Simulation summary

| Formula | System | Method | Remark | Result |
|---|---|---|---|---|
| non-crystalline InGaZnO$_4$ | reaction Ga-O + H2 → Ga-H + H-O of one molecule with one Ga-O bond, one 1.84 Å bond screened for low product energy, nearest neighbours 4 O for the attacked Ga and 2 Ga plus 1 Zn for the leaving O, whose remaining bonds lie 89° and 96° from this one | r²SCAN on r²SCAN+rVV10 geometries | the same calculation in r2SCAN+rVV10 missed its lab check on reaction energies; a learned potential made the glass; other bonds change too; the search is unsure in glasses with a metal; reducing the cations instead may be far more favourable | product-state energy with the free molecule plus empty glass as the zero of energy (negative = more stable) -0.04 eV |
| clean W(110) | reaction ethanedithiol → S* + C2H4* + S* + H* + H* (in which further bonds part too; ethanedithiol = 1,2-ethanedithiol), A = 1.13 nm² per cell | rev-vdW-DF2//r²SCAN+rVV10 | not checked against measurements; other bonds change too | reaction energy with the products still adsorbed and the surface annealed, referenced to the separated reactants -8.65 eV |
| clean Ru(0001) | reaction RuCpEt(CO)2 → C9H9O2Ru* + H* (by C-H scission; RuCpEt(CO)2 = dicarbonyl(cyclopentadienyl)(ethyl)ruthenium) at a full inhibitor layer of acetic acid (bound by AcOH → C2H3O2* + ½ H2; 7.6 per nm²), less one molecule per cell,, A = 1.57 nm² per cell | optB88-vdW//r²SCAN+rVV10 | not checked against measurements; a product has no bond to the surface, and might desorb; other bonds change too | reaction energy to the adsorbed products, relative to the separated reactants 0.47 eV |
| step in which adsorbed CH$_2$C and adsorbed O react to give adsorbed CHC and adsorbed OH on Ir(111) | - | rev-vdW-DF2 | not checked against measurements | Δ$_r$E for separately adsorbed species 0.92 eV |
| amorphous Si3N4 with 4.3 NH2 and 4.3 NH per nm² | reaction N-[C4H8O]* + Hf(OtBu)4 → N-Hf(OtBu)3* + [C4H8O]OtBu* (Hf(OtBu)4 = tetrakis(tert-butoxo)hafnium) at a full inhibitor layer of butanal (bound by butanal → C4H8O*; 0.9 per nm²), 1.16 nm² cell | ωB97M-V//r²SCAN+rVV10 | not checked against measurements; its edge-sharing tetrahedra may be unusually reactive; one patch of a glass that a learned potential made; the slab has a lower form | reaction energy to the adsorbed products, relative to the separated reactants -0.22 eV |
| *Nb(CH$_3$)$_2$ → *Nb(CH$_3$) + *CH$_3$ on the Si-terminated (10$\bar{1}$2) facet of NbSi$_2$ | - | optB88-vdW//rev-vdW-DF2 | this method puts whole depositions too far uphill; a bond is so stretched that an adsorbate may be little more than its pieces | Δ$_r$E for separately adsorbed species -0.42 eV |
| bare Mo(110) | reaction MoO2Cl2 → MoO2Cl* + Cl* at a full inhibitor layer of benzaldehyde (bound by benzaldehyde → C7H5O* + ½ H2; 2.0 per nm²), 1.54 nm² cell | optB88-vdW//r²SCAN+rVV10 | not checked against measurements; the inhibitors move aside, over an unknown barrier | reaction energy to the adsorbed products, relative to the separated reactants -1.36 eV |
| MoO$_2$(NH$_2$)Cl$_2$* + H* → MoO$_2$(NH$_2$)Cl* + HCl* on the Mo/N-terminated β-Mo$_2$N(001) surface | - | r²SCAN+rVV10//rev-vdW-DF2 | this method puts whole depositions too far uphill | Δ$_r$E for separately adsorbed species 0.90 eV |
| the reaction CH2OH* → HCHO* + H* on Si-terminated C49-TiSi2(021) (axes a < c < b) | - | optB88-vdW//rev-vdW-DF2 | not checked against measurements; the surface itself rearranges | Δ$_r$E for separately adsorbed species -0.53 eV |
| *Al(C$_2$H$_5$)$_2$(CH$_3$O) → *Al(C$_2$H$_5$)$_2$ + *CH$_3$O on the Al-terminated (110) facet of Al$_3$Ta | - | r²SCAN+rVV10//rev-vdW-DF2 | this method puts whole depositions too far uphill | Δ$_r$E for separately adsorbed species 0.68 eV |
| adsorbate-free amorphous HfO$_2$ | reaction Hf(NMe2)4 → Hf(NMe2)3* + NMe2* (Hf(NMe2)4 = tetrakis(dimethylamido)hafnium), A = 1.19 nm² per cell | r²SCAN+rVV10 | not checked against measurements; one patch of a glass that a learned potential made; other bonds change too | reaction energy with the products still adsorbed and the surface annealed, referenced to the separated reactants -4.50 eV |
| the reaction W(cyclo[CCHCHCHCHCH])* → W* + cyclo[CCHCHCHCHCH]* on Si-terminated tetragonal WSi2(112) | - | optB88-vdW//rev-vdW-DF2 | this method puts whole depositions too far uphill | Δ$_r$E for separately adsorbed species 1.51 eV |
| amorphous Si2N2O | reaction Si-O + H2 → Si-H + H-O of one molecule with one Si-O bond, lowest found in a search over such bonds | rev-vdW-DF2 on r²SCAN+rVV10 geometries | the same calculation in r2SCAN+rVV10 missed its lab check on reaction energies; a learned potential made the glass | product-state energy with the free molecule plus empty glass as the zero of energy (negative = more stable) 0.00 eV |
| step in which adsorbed CoCl$_2$ and adsorbed B react to give adsorbed CoCl and adsorbed BCl on Co(0001) | - | RPBE//rev-vdW-DF2 | this method puts whole depositions too far uphill | Δ$_r$E for separately adsorbed species -0.78 eV |
| CH$_3$CHI(ads) → CH$_3$CH(ads) + I(ads) on the Cu(111) surface | - | RPBE//rev-vdW-DF2 | not checked against measurements | Δ$_r$E for separately adsorbed species -0.68 eV |
| reaction Al(Me-amd)(CH3)2* → Al(Me-amd)(CH3)* + CH3* on Ni(111) | Me-amd: N,N'-dimethylacetamidinate | r²SCAN+rVV10//rev-vdW-DF2 | this method puts whole depositions too far uphill | Δ$_r$E for separately adsorbed species -0.45 eV |